formula, space group, system, theory, remark, result, expt.
NiAgTlF4, I4mm, -, r2SCAN, -, maximum local spin moment 1.768 Bohr magnetons, -
GeSb2SeTe3, -, "sheet, +3.6% uniaxial strain in its plane, at right angles to a shortest lattice vector", PBE0@PBE, doubtful, electron affinity (EA) 4.97 eV, -
Pd4NaSb2, R-3m, -, PBE, -, atomic volume 20.3 Å³/atom, -
w-BN, P63mc, -, PBEsol, -, isotropic shear modulus μ (Hill approximation) 389.8 GPa; Young's modulus (Voigt–Reuss–Hill average) 875.9 GPa; C11 953.2 GPa; C12 141.4 GPa; C13 62.24 GPa, "BN (cubic (c-BN), F-43m): shear modulus = 405 GPa; BN (h-BN, P63/mmc): Young's modulus = 84 GPa (ceramic, 298 K)"